First-principles data

BEEF-vdW on rescaled rev-vdW-DF2 geometries run on nitrogen interstitial in the subsurface region of IrSi(011) (Si-terminated), axes b < a < c, the most weakly bound atom of an adsorbed layer of 5.1 N atoms/nm² (4 per cell), with the others left on the surface, most stable site up to 2.15 Å deep (remark: the same calculation in rev-vdW-DF2 missed its lab check on pure metals; the layer reconstructs the surface, and other reconstructions may be lower; a whole plane shifted sideways, so it may depend on the slab's size; metastable, as a structure with another adatom moved lies lower; reference state: metastable, as a structure with two adatoms bonded lies lower) finished: ΔE relative to on-surface N = 1.18 eV
r2SCAN ΔSCF on r2SCAN+rVV10 geometries run on amorphous SiO2 with a surface OH density of 4.1 nm⁻², C atom (bonded to H, O and 2 C; one of 4 alike) of intact adsorbed Hf(OiPr)4, coverage 0.34 per nm² (remark: not checked against measurements; one small patch, and a learned potential made the glass; the surface is metastable, as it has a lower form; at best metastable, as a reacted form is lower) finished: core-level C 1s binding-energy shift (relative to C bonded to H, O and 2 C in gaseous Hf(OiPr)4) = -0.23 eV, initial-state part of the C 1s shift (relative to C bonded to H, O and 2 C in gaseous Hf(OiPr)4) = 0.28 eV, final-state (screening) part of the C 1s shift (relative to C bonded to H, O and 2 C in gaseous Hf(OiPr)4) = -0.51 eV